Simulation summary

| Formula | Space group | Case | Method | Remark | Result |
|---|---|---|---|---|---|
| Ga3PtCa4 | Pmm2 | - | DFT-r2SCAN | - | Vzz(Pt) -21.2 ×10²¹ V/m²; EFG asymmetry parameter η at the Pt site 0.86 |
| BiRhSe | P213 | Cl on Se's site, in the growth that favours it most | r2SCAN with HSE06 band edges | further charges may be stable | E_f(q = +1, EF = E_VBM) 0.16 eV |
| PdFeZr4 | P4/mcc | - | r2SCAN with spin–orbit coupling | - | magnetic anisotropy energy density 0.18 MJ/m³; magnetic anisotropy energy (MAE) 0.14 meV per magnetic atom |
| VP2S6 | P1 | - | r2SCAN+rVV10 | - | one-dimensional rms displacement of V atoms at 298 K 0.098 angstrom; one-dimensional rms displacement of P atoms at 298 K 0.093 angstrom; one-dimensional rms displacement of S atoms at 298 K 0.108 angstrom |
| magnesium orthostannate | Pbam | electrons as charge carriers | HSE06 with spin–orbit coupling | - | thermoelectric power (TEP) at room temperature with doping of 1e+19 per cubic centimetre -167 μV K⁻¹ |
| orthorhombic ruthenium sesquisilicide | - | - | r2SCAN with spin–orbit coupling | The undoped crystal's own electrons and holes change the coefficient by 10 μV/K or more up to 10¹⁸ per cm³ at 900 K, and the second set's often at heavier doping and lower temperature too. Those values hang on the gap, and on giving electrons and holes the same relaxation time. HSE06 gives these bands a gap of 1.08 eV | intrinsic Seebeck coefficient at room temperature with DOS scattering 1090 μV K⁻¹ |
| Co3Mn | I4/mmm | - | r2SCAN with spin–orbit coupling | - | magnetic anisotropy energy density -0.32 MJ/m³; magnetic anisotropy energy (MAE) -0.023 meV per magnetic atom |
| Fe4MnSiB2 | I4/mcm | - | DFT-r2SCAN | - | minimum unscreened plasma energy over polarizations 3.42 eV; first (lowest) plasmon energy 22.45 eV |
| CsNa4Au3F12 | Im-3 | 197Au Mössbauer spectrum | DFT-r2SCAN | - | quadrupole splitting (QS) at the Au site -0.51 mm/s; Vzz(Au) -4.53 ×10²¹ V/m²; EFG asymmetry parameter η at the Au site 0.61 |
| InAuPt2Mg2La3 | Amm2 | 197Au Mössbauer spectrum | DFT-r2SCAN | - | quadrupole splitting (QS) at the Au site -0.64 mm/s; Vzz(Au) -5.87 ×10²¹ V/m²; EFG asymmetry parameter η at the Au site 0.37 |
| Sn2PbPo3 | Immm | - | r2SCAN+rVV10 | - | N(EF) including spin-orbit coupling 0.012 per eV per atom |
| AgNb3O8 | Ibam | O vacancy, site 8j at 0.11 0.57 0 | r2SCAN with HSE06 band edges | - | unpaired electron number in the q = +2 state 0.00; unpaired electron number in the q = +1 state 1; unpaired electron number in the q = 0 state 0.00 |
| Zr3Ba4O10 | I4/mmm | La at the Ba position (La_Ba), crystallographic site 4e at (0, 0, 0.3), synthesis conditions most favoring the defect | r2SCAN with HSE06 band edges | further charges may be stable | E_form (EF at midgap) -1.21 eV |
| HoPbCsCl6 | P312 | - | DFT-HSE06 | 4f levels left out | calculated Eg^SOC 4.62 eV; calculated direct band gap with SOC 4.63 eV |
| SrMoO3 | Ibam | - | r2SCAN+U shifted to the HSE06 gap | - | 589 nm absorption coefficient due to k-conserving transitions 26 per μm |
| Ba3Pt2Ga2 | Immm | - | DFT-r2SCAN | - | Vzz(Pt) -29.9 ×10²¹ V/m²; EFG asymmetry parameter η at the Pt site 0.03 |
| Pt3RhNi2 | Cmmm | - | r2SCAN with spin–orbit coupling | - | magnetic anisotropy energy density 3.79 MJ/m³; magnetic anisotropy energy (MAE) 0.65 meV per magnetic atom; anisotropy field 16 T; magnetic hardness parameter κ 3.72; theoretical (BH)_max 68 kJ/m³ |
| ordered ZnSe0.2S0.8 | I-4m2 | - | DFT-r2SCAN | - | polaron effective mass mp* (holes) 0.84 mₑ |
| Ni5Pt3 | P4/mmm | - | r2SCAN with spin–orbit coupling | - | magnetic anisotropy energy density -0.64 MJ/m³; magnetic anisotropy energy (MAE) -0.080 meV per magnetic atom |
| ordered GaSb0.75As0.25 | I-42m | Sb vacancy defect (Vac_Sb), Wyckoff position 4d (0, 0.5, 0.25) | DD-RSH-CAM | further charges may be stable | (+/-) transition level above the valence band 0.23 eV; (+/-) transition level below the conduction band 0.71 eV |
| CoIrPt | I4mm | - | DFT-r2SCAN | - | Vzz(Co) -2.86 ×10²¹ V/m²; magnitude of e²qQ/h at the Co site 29.0 MHz; highest zero-field quadrupole resonance frequency of the Co nuclei 6.22 MHz; Vzz(Ir) 4.57 ×10²¹ V/m²; EFG asymmetry parameter η at the Ir site 0.00 |
| BiAsTeSe2 | R3m | holes | r2SCAN with spin–orbit coupling | The undoped crystal's own electrons and holes change the coefficient by 10 μV/K or more up to 10¹⁸ per cm³ at 300 K, up to 10¹⁹ at 600 K and up to 10²⁰ at 900 K, and the second set's often at heavier doping and lower temperature too. Those values, of which some even have their sign reversed, hang on the gap, and on giving electrons and holes the same relaxation time. r2SCAN usually makes a gap too narrow. HSE06 gives these bands a gap of 0.24 eV | thermoelectric power (TEP) at 600 K with doping of 1e+18 per cubic centimetre -4 μV K⁻¹ |
| Ir2Ni4Co | C2/m | - | DFT-r2SCAN | - | EFG asymmetry parameter η at the Co site 0.06; Vzz(Ir) 2.33 ×10²¹ V/m²; EFG asymmetry parameter η at the Ir site 0.69 |
| WSrON2 | P1 | F at the O position (F_O), 1a position with (x, y, z) = (0.49, 0.0, 0.04) | r2SCAN with HSE06 band edges | further charges may be stable | (+/-) transition level below the conduction band 0.02 eV |